{"formula": "ilmenite-type NaNbO3", "xc": "DFT-PBEsol", "energy relative to the Pm-3m structure [meV/atom]": -27.70}
{"formula": "cubic perovskite BaGeO3", "sg": "No. 221", "case": "initially C2/m", "xc": "DFT (LDA)", "remark": "doubtful: it includes the strain energy of another functional's geometry", "energy relative to the Pm-3m structure [meV/atom]": -0.01}
{"formula": "β-tin Si", "sg": "I41/amd", "xc": "DFT (LDA)", "remark": "doubtful: it includes the strain energy of another functional's geometry", "energy relative to the Pm-3m structure [meV/atom]": -70.76}
{"formula": "AlO3Y", "sg": "No. 167", "xc": "DFT-PBEsol", "remark": "doubtful: it includes the strain energy of another functional's geometry", "energy relative to the Pm-3m structure [meV/atom]": -103.1}
{"formula": "bcc Sb", "xc": "DFT-PBE", "remark": "doubtful: it includes the strain energy of another functional's geometry", "energy relative to the Pm-3m structure [meV/atom]": 189.1}
{"formula": "cubic PbHfO3", "sg": "Pm-3m", "case": "started as Pmmm", "xc": "PBE0", "energy relative to the Pm-3m structure [meV/atom]": 0.00}
{"formula": "GeRh", "sg": "No. 194", "xc": "DFT-PBEsol", "remark": "doubtful: it includes the strain energy of another functional's geometry", "energy relative to the Pm-3m structure [meV/atom]": -150.2}
{"formula": "tetragonal O3PbTi", "sg": "No. 99", "xc": "revPBE", "energy relative to the Pm-3m structure [meV/atom]": -65.07}
{"formula": "tetragonal O3SnSr", "sg": "No. 140", "xc": "rigid-ion Morse (force field)", "energy relative to the Pm-3m structure [meV/atom]": -3.72}
{"formula": "O3PbZr", "sg": "No. 62", "xc": "DFT-PBE", "energy relative to the Pm-3m structure [meV/atom]": -40.36}
{"formula": "InO3W", "sg": "No. 221", "case": "initially R-3c", "xc": "LDA (VWN)", "remark": "doubtful: it includes the strain energy of another functional's geometry", "energy relative to the Pm-3m structure [meV/atom]": -1.65}
{"formula": "bcc Sn", "sg": "Im-3m", "xc": "DFT (LDA)", "remark": "doubtful: it includes the strain energy of another functional's geometry", "energy relative to the Pm-3m structure [meV/atom]": 22.86}
{"formula": "CaO3Sn", "sg": "No. 160", "xc": "WC", "remark": "doubtful: it includes the strain energy of another functional's geometry", "energy relative to the Pm-3m structure [meV/atom]": -25.14}
{"formula": "tetragonal BaTiO3", "sg": "P4mm", "xc": "PW91", "remark": "doubtful: it includes the strain energy of another functional's geometry", "energy relative to the Pm-3m structure [meV/atom]": -8.92}
{"formula": "GaLaO3", "sg": "No. 74", "xc": "DFT-PBEsol", "energy relative to the Pm-3m structure [meV/atom]": -51.49}
{"formula": "SrZrO3", "sg": "Imma", "xc": "MACE-MPA-0+D3(BJ) (machine-learned potential)", "energy relative to the Pm-3m structure [meV/atom]": -56.47}
{"formula": "RbF", "sg": "F-43m", "xc": "DFT (LDA)", "remark": "doubtful: it includes the strain energy of another functional's geometry", "energy relative to the Pm-3m structure [meV/atom]": 66.67}
{"formula": "Bi", "sg": "No. 129", "xc": "PW91", "remark": "doubtful: it includes the strain energy of another functional's geometry", "energy relative to the Pm-3m structure [meV/atom]": -16.52}
{"formula": "Cl3CsPb", "sg": "No. 38", "xc": "PBE+D3", "energy relative to the Pm-3m structure [meV/atom]": -2.05}
{"formula": "O3W", "sg": "No. 129", "xc": "DFT-PBE", "energy relative to the Pm-3m structure [meV/atom]": -23.49}
{"formula": "cubic BaZrO3", "sg": "Pm-3m", "case": "started as P4mm", "xc": "WC", "remark": "doubtful: it includes the strain energy of another functional's geometry", "energy relative to the Pm-3m structure [meV/atom]": 0.34}
{"formula": "tetragonal HfO3Sr", "xc": "SevenNet-l3i5 (machine-learned potential)", "energy relative to the Pm-3m structure [meV/atom]": -25.90}
{"formula": "CuHg3", "sg": "No. 194", "xc": "DFT-PBE", "remark": "doubtful: it includes the strain energy of another functional's geometry", "energy relative to the Pm-3m structure [meV/atom]": -42.82}
{"formula": "LiNbO3", "sg": "Pnma", "xc": "DFT-r2SCAN", "remark": "doubtful: it includes the strain energy of another functional's geometry", "energy relative to the Pm-3m structure [meV/atom]": -158.4}
{"formula": "Br3CsPb", "sg": "No. 38", "xc": "RPBE", "remark": "doubtful: it includes the strain energy of another functional's geometry", "energy relative to the Pm-3m structure [meV/atom]": -6.19}
{"formula": "PbSnO3", "sg": "P4mm", "xc": "MACE-MPA-0 (machine-learned potential)", "energy relative to the Pm-3m structure [meV/atom]": -21.66}
{"formula": "cubic O3Re", "sg": "No. 221", "case": "initially R-3c", "xc": "DFT-r2SCAN", "energy relative to the Pm-3m structure [meV/atom]": -4.00}
{"formula": "zincblende PbSe", "xc": "DFT (LDA)", "energy relative to the Pm-3m structure [meV/atom]": 104.0}
{"formula": "KNbO3", "sg": "No. 99", "xc": "MACE-MPA-0 (machine-learned potential)", "energy relative to the Pm-3m structure [meV/atom]": -10.94}